DFT results

F–Co pair (neutral atoms, isolated), lowest potential curve found, separated-atom asymptote set to zero / scalar-relativistic PBE0 (remark: not checked against measurements) / E<sub>int</sub> at R = 0.4 Å 951.0 eV / E<sub>int</sub> at R = 0.45 Å 658.1 eV / E<sub>int</sub> at R = 0.5 Å 463.7 eV / E<sub>int</sub> at R = 0.6 Å 244.6 eV / E<sub>int</sub> at R = 0.7 Å 138.9 eV / E<sub>int</sub> at R = 0.8 Å 82.49 eV
Al–Xe pair (neutral atoms, isolated), lowest potential curve found, separated-atom asymptote set to zero / scalar-relativistic CCSD(T) (remark: not checked against measurements) / E<sub>int</sub> at R = 3.25 Å 0.056 eV / E<sub>int</sub> at R = 3.5 Å -0.003 eV